Compound	Symmetry	System	Theory	Lowest zone-centre optic mode frequency (negative when imaginary) [1/cm]
Y6Co4NiPd	I4/mmm, no. 139	+2.4% uniaxial deformation along [100], cell otherwise fixed	PET-OMat-S (machine-learned potential)	57.90